Computed values

Calculations on monoclinic SrCuZnF6 in C2 with r2SCAN+U yield a formation energy relative to the convex hull of 33 meV per atom and a D_calc of 4.33 g cm⁻³. With r2SCAN+rVV10, we obtain for monoclinic CH6BeCl3P in Pc a formation energy relative to the convex hull of 0.0 meV per atom, a cohesion energy of 3.44 eV atom⁻¹ and a D_calc of 1.66 g cm⁻³.